{"compound": "oxygen vacancy with 2 incorporated hydrogen atoms near the interface of amorphous HfO₂ on amorphous InGaZn₄O₇", "system": "0.9 Å into the amorphous InGaZn4O7 from interface 2", "method": "HISS", "remark": "one site in one model; a metastable level in HSE06; the passivant doesn't stay bonded at the defect; the defect moves or rebonds away from this site; includes a wider rearrangement of the stack; its depth differs with its charge; the same calculation in HSE06 missed its lab check", "defect level (+3/+2) above EV of a-InGaZn₄O₇ [eV]": 1.48}
{"compound": "V_O with added H near the a-Al₂O₃/a-InGaZn₄O₇ interface", "system": "6.4 Å into the amorphous InGaZn4O7 from interface 1", "method": "HSE", "remark": "one site in one model; a metastable level; the glass itself may hold the carrier; the passivant doesn't stay bonded at the defect; includes a wider rearrangement of the stack; this method missed its lab check", "defect level (+3/+2) above EV of a-InGaZn₄O₇ [eV]": 2.39, "defect level (+2/+1) above EV of a-InGaZn₄O₇ [eV]": 1.64}